Calculated properties

When CuMn2Se4 (space group Fd-3m) (spins tetrahedral) is calculated with PBEsol, the mean distance to the nearest neighbour is 2.366 Å. When Cd₃SSe₂ (space group No. 156) (uniaxial [0001] strain of +3.6%, laterally clamped) is calculated with r2SCAN, the mean distance to the nearest neighbour is 2.634 Å, the shortest distance from Se to its first shell of neighbours is 2.668 Å and the longest distance from Se to its first shell of neighbours is 2.712 Å. We ran PBEsol on CaPdGe (space group P21/c) (on the lattice of CaPdSi) and found that its mean distance to the nearest neighbour is 2.588 Å and its mean distance from the Ge site to its 4 nearest neighbours is 2.506 Å. When Ti4Ir2Co4NiPtAl4 (space group I-42m) (+2% uniaxial strain along [001], other dimensions held) is calculated with r2SCAN, the mean distance to the nearest neighbour is 2.585 Å, the shortest distance from Ni to its first shell of neighbours is 2.570 Å and the longest distance from Ni to its first shell of neighbours is 2.577 Å. We ran r2SCAN on AgMnSc₂C (space group No. 123) (strained +2.25% in shear between [001] and [110]) and found that its mean distance to the nearest neighbour is 2.293 Å, its shortest distance from Mn to its first shell of neighbours is 1.950 Å and its longest distance from Mn to its first shell of neighbours is 1.951 Å. We ran r²SCAN+rVV10 on Ti2SnMoS8 (space group Pmm2) (on the lattice of Ti2VMoS8) and found that its mean distance to the nearest neighbour is 2.418 Å and its mean distance from the Sn site to its 6 nearest neighbours is 2.527 Å. We ran PBEsol on WCrSi4C6 (space group P3m1) (+2.4% biaxial strain in the (0001) plane, other dimensions held) and found that its mean distance to the nearest neighbour is 1.934 Å, its shortest distance from Si to its first shell of neighbours is 1.910 Å and its longest distance from Si to its first shell of neighbours is 1.956 Å. We ran r2SCAN on Sn₂MgO₃ (space group No. 156) (lattice fixed to that of MgZn₂O₃) and found that its mean distance to the nearest neighbour is 1.988 Å and its mean distance from the Sn site to its 4 nearest neighbours is 2.152 Å.